DFT results

AlN (space group P6$_{3}$mc, no. 186), Mg replacing Al at the I$_{1}$ fault, (0001) plane,, charge state -1 / PBEsol on r²SCAN geometries (remark: not checked against measurements) / dopant segregation energy at the site closest to the fault plane, taken from the side of the polar fault with the lower dopant energy, negative values meaning segregation is favored 0.206 eV / dopant segregation energy at the most favorable site near the fault, taken from the side of the polar fault with the lower dopant energy, negative values meaning segregation is favored 0.008 eV
V_O in a-In-Ga-Zn-O (In:Ga:Zn = 5:1:3), realization no. 6 of the 168-atom cell / HSE06 + transition-state theory with r²SCAN prefactors (remark: a learned potential made the glass; not checked against measurements) / log10(D [cm²/s]) (q = +2, T = 100 °C) -17.4 / log10(D [cm²/s]) (q = +2, T = 200 °C) -13.7 / log10(D [cm²/s]) (q = +2, T = 300 °C) -11.3 / log10(D [cm²/s]) (q = +2, T = 400 °C) -9.6
TaBr$_{5}$ adsorbate on Al$_{3}$Ta(110), Al-terminated / RPBE//rev-vdW-DF2 (remark: the same calculation in rev-vdW-DF2 missed its lab check) / adsorbate binding energy (negative = attractive) -0.93 eV / formation energy w.r.t. Ta(s) + HBr(g) + H$_{2}$(g) -4.64 eV
ferroelectric LiTaO3 (space group R3c), B on Li's site / DD-RSH-CAM (remark: a further charge may be stable) / maximum stable charge state 2 e / lowest stable defect charge state 0.00 e